Computed values

formula & space group & case & lab value & functional & remark & result \\
\hline
intermetallic KPt$_{2}$ & Fd$\bar{3}$m & - & - & DFT-r2SCAN & - & net magnetic moment 0.00 μB/atom \\
niobium pentoxide & Pmm2 & spin polarization neglected & Nb2O5 (phase not stated): density 4.47 g/cm³, cohesive energy 6.85 eV per atom (atomization enthalpy at 298 K, from measured heats, thermochemical cycle) & DFT-r2SCAN & - & density 4.46 g/cm³; cohesive energy 6.66 eV/atom \\
C11 K1 N11 Pt5 & C2 & - & - & HSE06, on the structure from r2SCAN, of the electrons alone, at long wavelengths & - & birefringence in HSE06 0.480; refractive index in HSE06 1.764 \\
Ni$_{11}$P$_{4}$ (nickel phosphide) & P1 & - & - & DFT-r2SCAN & - & volume 11.1 Å³/atom \\
ThIrSi (thorium iridium silicide) & P4/nmm & - & - & DFT-r2SCAN & - & volume 20.3 Å³/atom \\
SrCdNbN$_{3}$ (strontium cadmium niobium nitride) & Cc & - & - & DFT-HSE06 & - & calculated least direct gap 3.38 eV \\
AgI2O5F & Pc & - & - & DFT-r2SCAN & - & calculated least direct gap 2.56 eV \\
intermetallic PtGaAl & F$\bar{4}$3m & wavelength: 633, thickness: 10 & - & PBEsol, for the best-conducting or the mean polarisation & above a zero of ε1 at 2.75 eV that is too damped to count & energy of the lowest plasmon for the best-conducting or the mean polarisation 16.15 eV \\
LaBeSi (lanthanum beryllium silicide) & I4$_{1}$md & - & - & DFT-r2SCAN & - & formation energy -0.57 eV/atom \\
Ag2 As1 O6 V1 & P$\bar{1}$ & - & - & r2SCAN+rVV10 & - & calculated least direct gap 1.73 eV \\
boron nitride & P$\bar{6}$m2 & - & - & DFT-HSE06 & - & net magnetic moment 0.00 μB/atom \\
Bi3 La1 O4 S2 & P2$_{1}$ & - & - & DFT-HSE06 & - & calculated least direct gap 2.95 eV \\
intermetallic Ti$_{2}$Pd$_{3}$AgIn$_{2}$ & Pn$\bar{3}$m & - & - & DFT-r2SCAN & - & volume 16.7 Å³/atom \\
In1 K1 O8 S2 & R$\bar{3}$ & - & - & DFT-r2SCAN & - & net magnetic moment 0.00 μB/atom \\
KTaN$_{2}$ (potassium tantalum nitride) & I$\bar{4}$2d & - & - & a calculation of effective masses (r2SCAN on HSE06's structure, without spin-orbit coupling) & - & mean hole mass 1.10 mₑ; hole mass in the lightest direction 0.94 mₑ; hole mass in the heaviest direction 1.66 mₑ; density-of-states mass of the holes 1.94 mₑ; holes' distance to the next band at their edge 0.00 eV; holes' least distance to the next band, among the states near their edge 0.00 eV \\
As1 F4 Tl1 & P2$_{1}$/m & - & - & DFT-r2SCAN & - & net magnetic moment 0.00 μB/atom \\